We ran r2SCAN+rVV10 on BaSrO₂ (R3̄m, No. 166) and found that its calculated band gap is 2.96 eV.
We ran r²SCAN on Fe₂Pd₅Pt₂ (C2/m, No. 12) and found that its calculated band gap is 0.00 eV.
When GeSi₃O₈ (P3₂21, No. 154) is calculated with an optimally tuned hybrid with spin-orbit coupling, the calculated band gap is 9.11 eV.
We ran r2SCAN0 on Sr16PdZr7O32 (P2/m) (no spin) and found that its calculated band gap is 4.29 eV.